DFT results

At the HSE06 ΔSCF on r2SCAN+rVV10 geometries level, an F atom (bonded to N of the surface) of reacted ClF3 (split into ClF2 (with no bond to the surface) and F (on N)) on β-Si₃N₄(0001) (6.0 NH₂/nm², 6.0 NH/nm²) (coverage 0.67 × 10¹⁴ cm⁻²) (remark: not checked against measurements; other products may be lower; less sure, as electrons probably drifted into a level that the hole pulls down) shows a core-level F 1s binding-energy shift (relative to F bonded to Cl in gaseous ClF3, a mean over 3 such atoms) of -2.17 eV. According to PBEsol ΔSCF on r2SCAN+rVV10 geometries, an F atom (bonded to Si; F-Si 1.59 Å; one of 2 alike) of intact adsorbed SiF4 on hydroxylated (001) surface of monoclinic HfO₂ with 7.6 bridging OH groups per nm² (coverage 0.95 × 10¹⁴ cm⁻²) (remark: not checked against measurements) has a core-level F 1s binding-energy shift (relative to F bonded to Si in gaseous SiF4) of -3.32 eV. At the HSE06 ΔSCF on r2SCAN+rVV10 geometries level, an F atom (in F5W; bonded to W; F-W 1.89 Å) of the adsorbed product of the step S-H* + WF6 → S-WF5* + HF on Ge(100)-(2×1) with every dimer capped by one SH and one H, the SH groups aligned on one side of the row (coverage 0.78 × 10¹⁴ cm⁻²) (remark: not checked against measurements; the product may have lower forms; less sure, as electrons probably drifted into a level that the hole pulls down) shows a core-level F 1s binding-energy shift (relative to F bonded to W in gaseous WF6) of -4.03 eV. According to r2SCAN ΔSCF on r2SCAN+rVV10 geometries, an F atom (bonded to 3 Ru of the surface; one of 3 alike) of reacted ClF3 (split into Cl (on Ru) and 3 × F (on Ru)) on pristine Ru(0001) (coverage 0.99 × 10¹⁴ cm⁻²) (remark: not checked against measurements; other products may be lower) has a core-level F 1s binding-energy shift (relative to F bonded to Cl in gaseous ClF3, a mean over 3 such atoms, after adding the adsorbate-free surface's work function) of -4.94 eV, an initial-state part of the F 1s shift (relative to F bonded to Cl in gaseous ClF3, a mean over 3 such atoms, after adding the adsorbate-free surface's work function) of -1.44 eV and a final-state (screening) part of the F 1s shift (relative to F bonded to Cl in gaseous ClF3, a mean over 3 such atoms, after adding the adsorbate-free surface's work function) of -3.50 eV. At the PBEsol ΔSCF on r2SCAN+rVV10 geometries level, an F atom (bonded to Si of the surface; F-surface Si 1.65 Å) of reacted ClF3 (split into Cl (on Si) and 3 × F (on Si)) on Si0.5Ge0.5(100)-(2×1), with one H on each dimer atom (coverage 0.82 per nm²) (remark: not checked against measurements; one random arrangement of the alloy; other products may be lower) shows a core-level F 1s binding-energy shift (relative to F bonded to Cl in gaseous ClF3, a mean over 3 such atoms) of -2.96 eV.